DFT results

Compound & Space group & Case & Functional & Remark & Result & experiment \\
\hline
GdGa3O6 & R3 & - & MACE-MPA-0 (machine-learned potential) & - & Voigt–Reuss–Hill shear modulus 59.77 GPa; VRH Young's modulus 159.0 GPa; highest Gamma-point phonon wavenumber of the calculated cell 641.2 cm^-1; excess enthalpy over a mechanical mixture of R$\bar{3}$c Ga$_{2}$O$_{3}$ and R$\bar{3}$c Gd$_{2}$O$_{3}$ 57.85 meV atom⁻¹; Hill-averaged Poisson ratio 0.330; polycrystalline P-wave velocity 5.843 km/s & - \\
TiMnTe4 & P-3m1 & at 0.5 GPa & HSE06 & - & total magnetic moment per atom 0.5 μ_B/atom & - \\
rhombohedral Y$_{2}$SSe$_{2}$ & R$\bar{3}$m & - & rVV10 & without LO-TO splitting & highest optical phonon frequency at Γ 253 cm^-1 & - \\
tetragonal ordered AgGa$_{2.5}$Al$_{0.5}$ & I4/mmm & - & r2SCAN+SOC & - & E$_{f}$ 0.1 eV per atom & - \\
tetragonal LaAuIn$_{5}$ & P4/mmm & - & SevenNet-l3i5 (machine-learned potential) & - & bulk elastic modulus 58 GPa & - \\
hexagonal AgCu & P6$_{3}$/mmc & - & r2SCAN & - & density 8.636 g/cm³; avg. NN distance r$_{NN}$ 2.495 Å; lattice parameter along the a axis 3.985 Å; cell parameter along the c axis 4.792 Å; average distance from the Ag site to its 6 nearest neighbors 2.594 Å & AgCu (amorphous): density 9.75 g/cm³ (metallic glass) \\
tetragonal Nb$_{2}$S & P4/nmm & +2% uniaxial strain along [110] & rVV10 & - & DOS near E$_{F}$ (about ±0.2 eV) 0.680 states/eV per atom; strain energy per atom 4.833 meV atom⁻¹; uniaxial stress (tension positive) 4.423 GPa & - \\
Zr2Zn3Ga & Pmm2 & - & PBEsol & - & polycrystalline P-wave velocity 5.586 km/s; speed of sound (shear waves, polycrystal) 3.350 km/s; θ$_{D}$ from the mean sound velocity 432.1 K & - \\
tetragonal YScInN$_{3}$ & I4mm & +1.6% biaxial strain in the (001) plane, other dimensions held & LDA & - & strain energy per atom 8.289 meV atom⁻¹; average of the two in-plane principal stresses (tension taken as positive) 6.297 GPa & - \\
Mg2SeTe & R-3m & +1% uniaxial strain along [1-100] & r2SCAN & - & strain energy per atom 0.667 meV atom⁻¹; uniaxial stress (tension positive) 0.927 GPa & - \\
trigonal MgZn$_{2}$O$_{3}$ & P3m1 & +4.5% biaxial strain in the (0001) plane & PBEsol on HSE06 bands with spin–orbit coupling & - & orientation-averaged electron mobility at 300 K 274.6 cm2/V·s; average in-plane electron mobility at 300 K (strain plane) 289.4 cm2/V·s; out-of-plane component of the electron mobility μ$_{n}$ under in-plane strain (300 K) 244.9 cm2/V·s & - \\
2H-TaS$_{2}$ & - & +3% biaxial strain in the (0001) plane, other dimensions held & HSE06+D3(BJ) & - & frequency of the lowest Γ-point optical mode (negative values denote imaginary frequencies) 32.43 cm^-1 & - \\
rhombohedral Na$_{3}$AuSe$_{2}$ & R$\bar{3}$c & - & WC & - & calculated band gap 1.8 eV & - \\
anatase TiO$_{2}$ & I4$_{1}$/amd & +4.5% shear strain between [001] and [100] & LDA & - & mean electronic dielectric constant ε$_{∞}$ 6.742; n$_{∞}$ (orientational average) 2.596 & unstrained TiO2 (anatase, I41/amd): electronic permittivity 6.25 (at 600 nm), refractive index 2.6 (at 589 nm, single listed index) \\
HfNbVN3 & P312 & - & PBEsol & - & DOS near E$_{F}$ (about ±0.4 eV) 0.474 states/eV per atom; spin polarization near E$_{F}$ -8.27 %; Voigt–Reuss–Hill shear modulus 170.4 GPa; VRH Young's modulus 428.1 GPa; second-order elastic constant C$_{11}$ 448.6 GPa; second-order elastic constant C$_{12}$ 183.4 GPa & - \\
cubic Rb$_{2}$SiH$_{6}$ & Fm$\bar{3}$m & on the lattice of Cs2SiH6 & B3LYP & - & calculated lowest direct bandgap 3.800 eV & - \\
Ta2NbMo3 & P4/mmm & - & LAK & - & volume per atom 17 Å³/atom & - \\
Tl2PdCl3Br & Amm2 & -0.8% uniaxial strain along [001] & MACE-MPA-0 (machine-learned potential) & - & volume per atom 35 Å³/atom & - \\
RuRh2Zn & P4/mmm & - & rev-vdW-DF2 & - & E$_{f}$ -0.1 eV per atom & - \\
hexagonal ordered ZrSb$_{0.5}$P$_{0.5}$ & P6$_{3}$/mmc & - & rSCAN & - & E$_{f}$ -1.3 eV per atom & - \\
Ca2AlVO6 & Fm-3m & - & N12 & - & Hill-averaged Poisson ratio 0.252; polycrystalline P-wave velocity 9.149 km/s; speed of sound (shear waves, polycrystal) 5.266 km/s; θ$_{D}$ from the mean sound velocity 804.3 K & - \\
cubic ScTiRe$_{4}$ & F$\bar{4}$3m & on the lattice of ScTiMn4 & LDA (VWN) & - & DOS near E$_{F}$ (about ±0.2 eV) 0.836 states/eV per atom & - \\
rhombohedral ordered MgS$_{0.5}$Se$_{0.5}$ & R$\bar{3}$m & at 10 GPa & HSE06 & - & calculated band gap 3.1 eV & - \\
hexagonal TaZrVN$_{3}$ & P$\bar{6}$ & on the lattice of TaNbVN3 & optB88-vdW & - & DOS near E$_{F}$ (about ±0.2 eV) 0.405 states/eV per atom & - \\